According to DFT (r2SCAN), monoclinic La2Pd3Zn2 (C2/m, No. 12) has a volume-normalised absorption cross-section of a small spherical particle in water over 400–700 nm of 18 μm²/μm³ and a volume-normalised absorption cross-section of a small spherical particle in water over 700–1350 nm of 6.2 μm²/μm³.
According to r2SCAN+rVV10, monoclinic KTlWSe4 (P2_1/m, No. 11) has a K 3p PDOS per atom integrated over occupied states of 6.0, a centre of gravity of the occupied K 3p states with respect to the top of the valence band of -13.25 eV, a Tl 6s PDOS per atom integrated over occupied states of 1.9, a centre of gravity of the occupied Tl 6s states with respect to the top of the valence band of -4.25 eV, a Tl 6p PDOS per atom integrated over occupied states of 0.9 and a W 5d PDOS per atom integrated over occupied states of 4.7.